Simulation summary

Nb₃Ni₄B₇ in Cmcm
functional: PBE
computed E_CBM − E_VBM over the mesh k-points only (may exceed the true Eg, taken as 0 if below 0.1 eV): 0.00 eV

Rb3K3MnO4 in P63mc
functional: PBE+U
computed E_CBM − E_VBM over the mesh k-points only (may exceed the true Eg, taken as 0 if below 0.1 eV): 0.92 eV

BaCr₂O₅ in C2/m
functional: r2SCAN
computed E_CBM − E_VBM over the mesh k-points only (may exceed the true Eg, taken as 0 if below 0.1 eV): 0.00 eV

BaLu₂MnF₁₀ in I4/mmm
functional: r2SCAN
computed E_CBM − E_VBM over the mesh k-points only (may exceed the true Eg, taken as 0 if below 0.1 eV): 4.81 eV

ErFe₂Co₆As₅ in Pmmn
functional: PBE
remark: 4f levels left out
computed E_CBM − E_VBM over the mesh k-points only (may exceed the true Eg, taken as 0 if below 0.1 eV): 0.00 eV

Mg₂CrBiO₆ in Cmcm
functional: PBE+U
computed E_CBM − E_VBM over the mesh k-points only (may exceed the true Eg, taken as 0 if below 0.1 eV): 0.68 eV

SrMnV2O8 in P21/m
functional: PBE+U
computed E_CBM − E_VBM over the mesh k-points only (may exceed the true Eg, taken as 0 if below 0.1 eV): 0.92 eV

MnCoPt₂O₆ in Cmmm
functional: r2SCAN
computed E_CBM − E_VBM over the mesh k-points only (may exceed the true Eg, taken as 0 if below 0.1 eV): 0.00 eV

KCoVO₄ in Pnma
functional: PBE+U
computed E_CBM − E_VBM over the mesh k-points only (may exceed the true Eg, taken as 0 if below 0.1 eV): 2.43 eV

CdFeTe₃O₈ in C2
functional: r2SCAN
computed E_CBM − E_VBM over the mesh k-points only (may exceed the true Eg, taken as 0 if below 0.1 eV): 0.93 eV

ZnRhCrO4 in P4322
functional: PBE+U
computed E_CBM − E_VBM over the mesh k-points only (may exceed the true Eg, taken as 0 if below 0.1 eV): 1.21 eV

Mn2HfSi2 in Pbcm
functional: PBE
computed E_CBM − E_VBM over the mesh k-points only (may exceed the true Eg, taken as 0 if below 0.1 eV): 0.00 eV

Zn₄VGaO₇ in C2/c
functional: r2SCAN
computed E_CBM − E_VBM over the mesh k-points only (may exceed the true Eg, taken as 0 if below 0.1 eV): 0.00 eV

CaCoNbO₅ in C2/c
functional: PBE+U
computed E_CBM − E_VBM over the mesh k-points only (may exceed the true Eg, taken as 0 if below 0.1 eV): 1.29 eV

NdMn2BP in Cmcm
functional: PBE
remark: 4f levels left out
computed E_CBM − E_VBM over the mesh k-points only (may exceed the true Eg, taken as 0 if below 0.1 eV): 0.00 eV

Tb₂Cr₄Si₅ in Ibam
functional: PBE
remark: 4f levels left out
computed E_CBM − E_VBM over the mesh k-points only (may exceed the true Eg, taken as 0 if below 0.1 eV): 0.00 eV

NdMn₂In₉ in Cmmm
functional: PBE
remark: 4f levels left out
computed E_CBM − E_VBM over the mesh k-points only (may exceed the true Eg, taken as 0 if below 0.1 eV): 0.00 eV

Rb₂K₄Co₂O₅ in P4₂/mnm
functional: PBE+U
computed E_CBM − E_VBM over the mesh k-points only (may exceed the true Eg, taken as 0 if below 0.1 eV): 1.59 eV

GdIrSn in Pnma
functional: PBE+U
computed E_CBM − E_VBM over the mesh k-points only (may exceed the true Eg, taken as 0 if below 0.1 eV): 0.00 eV

LiCoMo2O8 in C2/c
functional: PBE+U
computed E_CBM − E_VBM over the mesh k-points only (may exceed the true Eg, taken as 0 if below 0.1 eV): 1.38 eV

SrCo₂Si₂O₇ in Pmn2₁
functional: r2SCAN
computed E_CBM − E_VBM over the mesh k-points only (may exceed the true Eg, taken as 0 if below 0.1 eV): 2.03 eV

Rb₂CrI₆O₁₈ in P-1
functional: r2SCAN
computed E_CBM − E_VBM over the mesh k-points only (may exceed the true Eg, taken as 0 if below 0.1 eV): 0.39 eV

Sr₂MnNiO₅ in Ima2
functional: PBE+U
computed E_CBM − E_VBM over the mesh k-points only (may exceed the true Eg, taken as 0 if below 0.1 eV): 0.00 eV

Ag₅CrF₈ in R-3m
functional: PBE+U
computed E_CBM − E_VBM over the mesh k-points only (may exceed the true Eg, taken as 0 if below 0.1 eV): 0.86 eV

PrFeIrSi₂ in P4/nmm
functional: PBE
remark: 4f levels left out
computed E_CBM − E_VBM over the mesh k-points only (may exceed the true Eg, taken as 0 if below 0.1 eV): 0.00 eV

Li₈Eu₂Nd₅Ge₁₀ in Cmmm
functional: PBE+U
remark: 4f levels left out
computed E_CBM − E_VBM over the mesh k-points only (may exceed the true Eg, taken as 0 if below 0.1 eV): 0.00 eV

KFeRuF6 in Imma
functional: PBE+U
computed E_CBM − E_VBM over the mesh k-points only (may exceed the true Eg, taken as 0 if below 0.1 eV): 0.00 eV

Rb₂LiCrF₆ in Fm-3m
functional: PBE+U
computed E_CBM − E_VBM over the mesh k-points only (may exceed the true Eg, taken as 0 if below 0.1 eV): 4.08 eV

Lu₄Co₇Ge₆ in Im-3m
functional: PBE
computed E_CBM − E_VBM over the mesh k-points only (may exceed the true Eg, taken as 0 if below 0.1 eV): 0.00 eV

VRh₂O₆ in P4₂/mnm
functional: r2SCAN
computed E_CBM − E_VBM over the mesh k-points only (may exceed the true Eg, taken as 0 if below 0.1 eV): 0.00 eV

Tb₅Co₂Al in I4/mcm
functional: PBE
remark: 4f levels left out
computed E_CBM − E_VBM over the mesh k-points only (may exceed the true Eg, taken as 0 if below 0.1 eV): 0.00 eV

CsCoTlF₆ in Imma
functional: PBE+U
computed E_CBM − E_VBM over the mesh k-points only (may exceed the true Eg, taken as 0 if below 0.1 eV): 1.02 eV